Simulation summary

| crystal | symmetry | system | functional | remark | result |
|---|---|---|---|---|---|
| Ge3Si3N8 | P-6 | -1% biaxial strain in the (0001) plane | PBE | doubtful | hole mass (harmonic mean over directions) 1.458 m_e |
| ordered Sr0.5Ba0.5TiO3 | P4/mmm, tetragonal | +2% biaxial strain in the (001) plane | r²SCAN+D3(BJ) | doubtful | hole mass (harmonic mean over directions) 1.210 m_e |
| InGaAlN3 | P3m1 | - | PBEsol | - | hole mass (harmonic mean over directions) 0.563 m_e |
| ordered Hf0.75Zr0.25O2 | I-42m, tetragonal | - | r²SCAN+SOC | doubtful | hole mass (harmonic mean over directions) 1.289 m_e |
| BaSrHfSnO6 | F-43m, cubic | - | PBE | doubtful | hole mass (harmonic mean over directions) 1.201 m_e |
| TiSiO4 | Cmmm, orthorhombic | - | PBE | - | hole mass (harmonic mean over directions) 1.884 m_e; shear modulus (Hill average) 144.5 GPa; Young's modulus (Hill average) 359.9 GPa |
| Ba2TiSnO6 | Fm-3m, cubic | - | LAK | doubtful | hole mass (harmonic mean over directions) 1.191 m_e |
| RbBiO2 | R-3m, rhombohedral | - | r²SCAN+SOC | - | hole mass (harmonic mean over directions) 1.750 m_e |